First-principles data

* MgCdHgSe3 in P3m1, biaxial ε_∥ = -0.8%, (11-20) plane: PBEsol (remark: doubtful: the gap is so narrow that the bands may be inverted) mean electron effective mass 0.04 m_e
* Li2SnWO6 in R3: LAK mean electron effective mass 0.91 m_e
* InGaZnO4 in R3m, -3% uniaxial strain along [11-20], other dimensions held: PBE+D3(BJ) mean electron effective mass 0.20 m_e; vs observed: unstrained InGaZnO4 (amorphous): electron mass 0.34 m_e
* SnS2 in Fd-3m, +0.8% uniaxial deformation along [111]: PBEsol mean electron effective mass 0.41 m_e